Simulation summary

a two-atom system of uncharged Nb and Cs in free space (state: lowest found, energy reference: free atoms) was studied in scalar-relativistic Hartree-Fock (remark: not checked against measurements), where its pair interaction energy at an interatomic distance of 0.35 Å equals 8607.3 eV, its pair interaction energy at an interatomic distance of 0.4 Å equals 5927.7 eV, its pair interaction energy at an interatomic distance of 0.45 Å equals 4271.3 eV, its pair interaction energy at an interatomic distance of 0.5 Å equals 3182.3 eV, its pair interaction energy at an interatomic distance of 0.6 Å equals 1837.5 eV and its pair interaction energy at an interatomic distance of 0.7 Å equals 1075.2 eV.
Within scalar-relativistic Hartree-Fock, a two-atom system of uncharged V and Lu in free space (state: lowest found, energy reference: free atoms) (remark: not checked against measurements) is found to have a pair interaction energy at an interatomic distance of 1.3 Å of 37.39 eV, a pair interaction energy at an interatomic distance of 1.4 Å of 25.19 eV, a pair interaction energy at an interatomic distance of 1.5 Å of 17.18 eV, a pair interaction energy at an interatomic distance of 1.6 Å of 11.81 eV, a pair interaction energy at an interatomic distance of 1.8 Å of 5.909 eV and a pair interaction energy at an interatomic distance of 2 Å of 3.072 eV.
an isolated pair of neutral Mg and S atoms (lowest electronic state found, relative to the separate atoms) was studied in scalar-relativistic MP2 (remark: not checked against measurements), where its pair interaction energy at an interatomic distance of 1.5 Å equals 5.474 eV, its pair interaction energy at an interatomic distance of 1.6 Å equals 2.436 eV, its pair interaction energy at an interatomic distance of 1.8 Å equals -0.941 eV and its pair interaction energy at an interatomic distance of 2 Å equals -2.152 eV.
a two-atom system of uncharged Kr and Sr in free space (state: lowest found, energy reference: free atoms) was studied in scalar-relativistic r2SCAN (remark: not checked against measurements), where its pair interaction energy at an interatomic distance of 1.3 Å equals 69.10 eV, its pair interaction energy at an interatomic distance of 1.4 Å equals 49.68 eV, its pair interaction energy at an interatomic distance of 1.5 Å equals 35.62 eV, its pair interaction energy at an interatomic distance of 1.6 Å equals 25.66 eV, its pair interaction energy at an interatomic distance of 1.8 Å equals 13.37 eV and its pair interaction energy at an interatomic distance of 2 Å equals 6.926 eV.